Simulation summary

crystal & space group & system & functional & theoretical E$_{g}$^dir [eV] & lab value \\
\hline
rutile TiO$_{2}$ & P4$_{2}$/mnm, #136 & +1% uniaxial strain along [001] & GGA-PBEsol & 1.808 & unstrained TiO2 (rutile, P42/mnm): smallest direct gap = 3.2 eV \\